compound; space group; system; method; remark; energy relative to the P3m1 order with 20% unlike pairs [meV/atom]
trigonal AsBiGe2Te5; P3m1; P3m1 ordered phase, 10% dissimilar pairs; DFT (LDA); doubtful: it includes the strain energy of another functional's geometry; 13.73
In2GaAlN4; P3m1; P3m1 order with 10% unlike pairs; DFT-PBEsol; -; -4.125
In2GaAlP4; P3m1; P3m1 order with 30% unlike pairs; GFN1-xTB (tight binding); -; -21.68
Cd4HgS5; P3m1; P3m1 order with 10% unlike pairs; PBE+D3; doubtful: it includes the strain energy of another functional's geometry; -0.378
trigonal SSeSn; P3m1; P3m1 ordered phase, 10% dissimilar pairs; HSEsol; doubtful: it includes the strain energy of another functional's geometry; 0.004
trigonal ordered ZnS0.5Se0.25Te0.25; P3m1; P3m1 ordered phase, 30% dissimilar pairs; PET-OMat-S (machine-learned potential); -; 0.160
trigonal ordered Mg0.25Cd0.25Zn0.5O; P3m1; P3m1 ordered phase, 30% dissimilar pairs; DFT-PBEsol; -; -1.642
trigonal Cd2Hg3Te6Zn; P3m1; P3m1 ordered phase, 30% dissimilar pairs; DFT-PBEsol; -; 0.437
trigonal GaGe2SbTe5; P3m1; P3m1 ordered phase, 10% dissimilar pairs; LDA (VWN); doubtful: it includes the strain energy of another functional's geometry; 8.967
InGa2BP4; P3m1; P3m1 order with 30% unlike pairs; GFN1-xTB (tight binding); -; -17.85
Cd2HgZn3Te6; P3m1; P3m1 order with 40% unlike pairs; MACE-MPA-0 (machine-learned potential); -; 1.182
trigonal ordered Mg0.5Cd0.25Zn0.25O; P3m1; P3m1 ordered phase, 30% dissimilar pairs; DFT-r2SCAN; -; 3.587
hexagonal ordered NbS1.5Se0.5; P-6m2; P3m1 ordered phase, 15% dissimilar pairs; PBE+D3(BJ); -; 4.127
Hf2SSeTe2; P3m1; P3m1 order with 30% unlike pairs; PET-OMat-S (machine-learned potential); doubtful: it includes the strain energy of another functional's geometry; 8.184